Calculated properties

[PBEsol ΔSCF on r2SCAN+rVV10 geometries] fluorinated (001)-oriented m-HfO2 slab with 7.6 bridge-bonded F atoms per nm², C atom (bonded to O and Mo; one of 6 alike) of intact adsorbed Mo(CO)6, 0.95 nm⁻² coverage (remark: its lab check passed, but had no case like this; one of several forms of this termination; the surface is metastable, as it has a lower form): C 1s BE (vs. E_vac of the adsorbate-free surface, one-point calibration to experiment) = 293.51 eV
[PBEsol ΔSCF on r2SCAN+rVV10 geometries] beta-Si3N4 (10-10) (clean surface), C atom (bonded to 3 H, and to Si of the surface) of intact adsorbed GaMe3, 0.76 nm⁻² coverage (remark: its lab check passed, but had no case like this; partly dissociated, with a bond stretched by over 18%; at best metastable, as a reacted form is lower; less sure, as electrons probably drifted into a level that the hole pulls down): C 1s BE (vs. E_vac of the adsorbate-free surface, one-point calibration to experiment) = 291.53 eV
[r2SCAN ΔSCF on r2SCAN+rVV10 geometries] (101) surface of α-cristobalite SiO2 bearing 2.4 trimethylsiloxy and 2.4 OH groups per square nanometer, C atom (in a molecule with no bond to the surface; bonded to 3 H and N; one of 4 alike) of intact adsorbed W(NtBu)2(NMe2)2, 0.61 nm⁻² coverage (remark: its lab check passed, but had no case like this; one of several forms of this termination): C 1s BE (vs. E_vac of the adsorbate-free surface, one-point calibration to experiment) = 289.96 eV
[HSE06 ΔSCF on r2SCAN+rVV10 geometries] chlorinated α-Al2O3 (0001), terminal Cl at 5.1 nm⁻², bridging OH at 5.1 nm⁻², C atom (in C4H13N2Si; bonded to 3 H and N; C-N 1.50 Å; one of 2 alike) of the adsorbed product of the step O-H* + SiH(NMe2)3 → O-SiH(NMe2)2* + HNMe2, 0.73 nm⁻² coverage (remark: its lab check passed, but had no case like this; the product may have lower forms): C 1s BE (vs. E_vac of the adsorbate-free surface, one-point calibration to experiment) = 292.56 eV
[PBEsol ΔSCF on r2SCAN+rVV10 geometries] clean (-111)-oriented monoclinic ZrO2 surface, C atom (in C3H5O2; bonded to 3 H and C) of reacted EtCOOH (split into C3H5O2 (on Zr) and H (on O)), 0.75 nm⁻² coverage (remark: its lab check passed, but had no case like this; other products may be lower): C 1s BE (vs. E_vac of the adsorbate-free surface, one-point calibration to experiment) = 290.06 eV